First-principles data

| Formula | System | Theory | Remark | Size of the quadrupole coupling C_Q of ²H (mean over 34 sites) [MHz] | Size of the quadrupole coupling C_Q of ²H (lowest of 34 sites) [MHz] | Size of the quadrupole coupling C_Q of ²H (highest of 34 sites) [MHz] | Scatter (1σ) of the size of the quadrupole coupling C_Q of ²H (over 34 sites) [MHz] |
|---|---|---|---|---|---|---|---|
| low-density amorphous structure of InGaZnO4 at 4.75 grams per cubic centimetre | hydroxyl's H at interstitial H (charge -1; with two electrons trapped on metals) | DFT (r2SCAN) | such values missed their lab check, which had only other elements; a learned potential made the glass; some sites may ionize in a larger cell; some sites aren't minima in HSE06; some sites include a lasting rearrangement of the glass; most sites are probably less stable than at charge +1 | 0.257 | 0.161 | 0.319 | 0.047 |